compound; case; method; remark; result
reaction Rh(Cp)* + O* → Rh(cyclo[CCHCHCHCH])* + OH* on Rh(211); -; harmonic transition-state theory on RPBE//rev-vdW-DF2; -; "common logarithm of the rate constant of the forward reaction in s⁻¹ per site, at 200 °C and unit coverages 0.6; common logarithm of the rate constant of the forward reaction in s⁻¹ per site, at 300 °C and unit coverages 2.7; common logarithm of the rate constant of the forward reaction in s⁻¹ per site, at 400 °C and unit coverages 4.3; log10 of the reverse rate coefficient in s⁻¹ per surface site at 300 °C, for unit coverages of the reacting species 4.3"
tBuNH2 adsorbed on amorphous HfO2 with 6.7 OH per nm²; coverage 0.84 × 10¹⁴ cm⁻², molecular state; r²SCAN+rVV10; one small patch, and a learned potential made the glass; "shortest adsorbate–surface N–Hf distance 2.44 Å; largest C-N bond length change, adsorbed minus free molecule 0.021 Å"
perovskite-structured BaSnO3; (110) film at +2% biaxial strain, space group Ibam, pseudocubic axes a ≤ b, single domain at 0 K and fixed strain; DFT-LDA; "not checked against measurements; the gap is narrow, which makes responses unsure"; "orientationally averaged static dielectric constant 21.8; static out-of-plane permittivity 19.2; static dielectric tensor component εaa 21.1; zero-frequency dielectric constant for E ∥ b 21.1; c-axis static dielectric constant 23.1"
NiSi(010) surface step SiCl2F(ad) → SiClF(ad) + Cl(ad) (Ni/Si-terminated, cell edges b < a < c); -; RPBE//rev-vdW-DF2; not checked against measurements; ΔE_rxn (species adsorbed separately) -0.59 eV